Simulation summary

At the PBEsol level, BCu2GaSe4 (space group I-4) shows an E_f of -0.28 eV per atom.

According to GFN1-xTB (tight binding), Ge3Si5 (space group P-43m) has an atomic volume of 22.8 Å³/atom.